With hybrid DFT (HSE06), we obtain for neutral hydrogen in an interstitial position in intermetallic Ti2RuRh in Fm-3m (relative to the pure elements, supercell of 32 atoms) (remark: doubtful: it includes the strain energy of another functional's geometry) a ΔE_f of 0.1 eV.
Calculations on a neutral calcium monovacancy in intermetallic Ca4MgAg3 in P4/mmm (relative to the pure elements, supercell of 32 atoms) with hybrid DFT (HSE06) (remark: doubtful: it includes the strain energy of another functional's geometry) yield a ΔE_f of 0.3 eV.
Calculations on a neutral tantalum monovacancy in hafnium tantalum carbide HfTa2C2 in Immm (relative to the pure elements, supercell of 35 atoms) with hybrid DFT (HSE06) (remark: doubtful: it includes the strain energy of another functional's geometry) yield a ΔE_f of 5.1 eV.
Calculations on a neutral Li interstitial in Cd2HgZn3S6 in P3m1 (36-atom cell, from the pure elements) with MACE-MPA-0+D3(BJ) (machine-learned potential) yield a ΔE_f of -0.9 eV.
With vdW-DF3-opt1, we obtain for a neutral Ag vacancy in Rh2AgZn3 in Cmmm (24-atom cell, from the pure elements) (remark: doubtful: it includes the strain energy of another functional's geometry) a ΔE_f of 0.5 eV.
With hybrid DFT (HSE06), we obtain for a neutral silicon monovacancy in K3SiTe3 in C2/m (relative to the pure elements, supercell of 28 atoms) a ΔE_f of 2.9 eV.
Calculations on a neutral O vacancy (site 5 of 7) in Cd2P2O7 in P-1 (44-atom cell, from the pure elements) with DFT-PBEsol yield a ΔE_f of 4.2 eV.
Calculations on neutral gold on the palladium site in intermetallic Pd6AuIn8 in R-3 (relative to the pure elements, supercell of 30 atoms) with MACE-MPA-0 (machine-learned potential) yield a ΔE_f of 0.7 eV.
Calculations on neutral phosphorus on the arsenic site in ordered NbAs0.25P0.75 in Pc (relative to the pure elements, supercell of 32 atoms) with hybrid DFT (HSE06) (remark: doubtful: it includes the strain energy of another functional's geometry) yield a ΔE_f of -0.6 eV.
With DFT (r2SCAN), we obtain for a neutral Rh vacancy in Ti2RhC in R-3m (28-atom cell, from the pure elements) a ΔE_f of 2.4 eV.
With DFT-PBEsol, we obtain for a neutral silicon monovacancy (next to 8 Mo, 1 Ta and 1 V) in tantalum vanadium molybdenum silicide TaVMo8Si6 in C2 (relative to the pure elements, supercell of 32 atoms) a ΔE_f of 3.5 eV.
Calculations on neutral gold on the selenium site in AuTeSe in P2/c (relative to the pure elements, supercell of 24 atoms) with mBEEF (remark: doubtful: it includes the strain energy of another functional's geometry) yield a ΔE_f of 0.4 eV.